[RPBE//rev-vdW-DF2] reaction CH₂C* + O* → CHC* + OH* on the Co(0001) surface (remark: not checked against measurements): reaction energy E_rxn, non-interacting separate adsorbates = 0.22 eV
[rev-vdW-DF2//r2SCAN+rVV10] bare Ir(111), reaction Cl* + H* → HCl (ligand's removal by adsorbed hydrogen; following HCl → Cl* + H*), 1.02 nm² cell (remark: not checked against measurements): energy change of reaction, final state = separated products = 1.26 eV, ΔEr to the adsorbed product state, prior to desorption = 1.04 eV, E_des (product) = 0.22 eV
[HSE06-D3(BJ)//r2SCAN+rVV10] amorphous Si3N4 with 4.3 NH2 and 4.3 NH per nm², reaction BuNH2 → C4H11N* (in which the surface's N-Si bond parts; BuNH2 = butylamine), 1.16 nm² cell (remark: not checked against measurements; its edge-sharing tetrahedra may be unusually reactive; one patch of a glass that a learned potential made; other bonds change too; the slab has a lower form): reaction energy with the products still adsorbed and the surface annealed, referenced to the separated reactants = -1.42 eV
[HSE06-D3(BJ)//r2SCAN+rVV10] H-passivated Si(100)-2×1 with each dimer atom bonded to one H, reaction Si-H* + Si2H6 → Si-SiH3* + SiH4, simulation cell cross-section 1.18 nm² (remark: not checked against measurements): reaction energy with the products still adsorbed, referenced to the separated reactants = -0.62 eV, ΔE_rxn (separated reactants → separated products) = -0.39 eV, byproduct desorption energy, E_des = 0.23 eV
[r2SCAN+rVV10//rev-vdW-DF2] CCHCHCHC(a) → CHCHCHC(a) + C(a) on Rh(111) precovered with 4.0 × 10¹⁴ N atoms/cm², cell cross-section 1.01 nm^2 (remark: not checked against measurements; the layer rearranges into a higher form than its reference, and a lower one may exist; the slab's lower magnetic state isn't used): reaction energy E_rxn, non-interacting separate adsorbates = 0.83 eV
[optB88-vdW//r2SCAN+rVV10] pristine Cu(111), reaction Ru(EtCp)(NC4H4) → Ru(NC4H4)* + EtCp* (Ru(EtCp)(NC4H4) = (ethylcyclopentadienyl)(pyrrolyl)ruthenium), simulation cell cross-section 0.88 nm² (remark: not checked against measurements): reaction energy with the products still adsorbed, referenced to the separated reactants = -0.18 eV
[r2SCAN+rVV10] amorphous Ta2O5 with 4.7 OH per nm², reaction O-H* + Ru(EtCp)2 → O-Ru(EtCp)* + EtCpH (Ru(EtCp)2 = bis(ethylcyclopentadienyl)ruthenium) at a full inhibitor layer of butanethiol (bound by BuSH + OH* → C4H9S* + H2O; 3.1 per nm²), 1.27 nm² cell (remark: not checked against measurements; one patch of a glass that a learned potential made; the slab has a lower form): reaction energy with the products still adsorbed, referenced to the separated reactants = 0.64 eV
[rev-vdW-DF2] elementary step Si₃H₈(ads) + Cl(ads) → SiH₃SiH₂SiH₂(ads) + HCl(ads) on the Si-terminated (111) surface of CoSi₂ (remark: not checked against measurements; an adsorbed state has a lower form, perhaps behind a barrier; a pose with a barely broken bond is lower): reaction energy E_rxn, non-interacting separate adsorbates = 0.04 eV
[r2SCAN+rVV10//rev-vdW-DF2] the reaction HCN* → CN* + H* on Si-terminated NbSi2(10-12) (remark: not checked against measurements): reaction energy E_rxn, non-interacting separate adsorbates = 0.40 eV
[r2SCAN+rVV10] amorphous Hf2Si2O5N2, reaction Hf-O + H2O → Hf-OH + H-O of one molecule with one Hf-O bond, at one 2.02 Å bond picked for a low transition state, with the attacked Hf bonded to 3 O and 2 N, and the leaving O to 3 Hf at angles of 122° and 133° to the bond (remark: this method missed its lab check on reaction energies; a learned potential made the glass; other bonds change too; the search is unsure in glasses with a metal; the attacked bond doesn't fully break): reaction energy relative to the gas-phase molecule and the pristine glass (negative = exothermic) = -2.06 eV
[rev-vdW-DF2 on r2SCAN+rVV10 geometries] amorphous SiBCN (hydrogen content 8 at.%, cell composition Si₂₈B₂₄N₅₄C₈H₁₀), reaction Si-C + H2 → Si-H + H-C of one molecule with one Si-C bond, at one 1.77 Å bond picked for a low transition state and for a low product, with the attacked Si bonded to 2 N and 1 C, and the leaving C to 1 B and 2 Si at angles of 110° and 117° to the bond (remark: the same calculation in r2SCAN+rVV10 missed its lab check on reaction energies; the glass is a bond-switching model; other bonds change too; this glass's gap and easiest reactions may be those of defects; the attacked bond doesn't fully break): reaction energy relative to the gas-phase molecule and the pristine glass (negative = exothermic) = -1.98 eV
[RPBE//rev-vdW-DF2] dissociation of SiBr₂* into SiBr* and Br* on Si-terminated hexagonal MoSi₂(101̄1) (remark: not checked against measurements; the surface itself rearranges): reaction energy E_rxn, non-interacting separate adsorbates = -0.50 eV
[r2SCAN+rVV10//rev-vdW-DF2] the reaction CHCHCCCHCHCC* → CCCHCHCC* + C2H2* on Al/Ir-terminated IrAl(110) (remark: not checked against measurements): reaction energy E_rxn, non-interacting separate adsorbates = -0.19 eV
[HSE06-D3(BJ)//r2SCAN+rVV10] otherwise clean silicon (001)-2×1 surface with one germanium atom just beneath the site, reaction SiH2* → SiH* + H* (decomposition of an adsorbed fragment; the group's H moves to a surface Si atom that is two bonds from its site) bridging the two atoms of one dimer (Si and Si), periodic surface cell, 2.36 nm² (remark: not checked against measurements; the path was followed in a higher electronic state): reaction energy ΔE = 0.13 eV
[r2SCAN+rVV10//rev-vdW-DF2] reaction Ti(CH3CH(CH3)O)N* → TiN* + CH3CH(CH3)O* on N/Ti-terminated TiN(100) (remark: this method puts whole depositions too far uphill): reaction energy E_rxn, non-interacting separate adsorbates = 1.30 eV
[optB88-vdW//rev-vdW-DF2] reaction Mo((CH3)3CN)2(N(CH3)2)2* → Mo((CH3)3CN)(N(CH3)2)2* + (CH3)3CN* on Mo(321) (remark: this method puts whole depositions too far uphill): reaction energy E_rxn, non-interacting separate adsorbates = -2.00 eV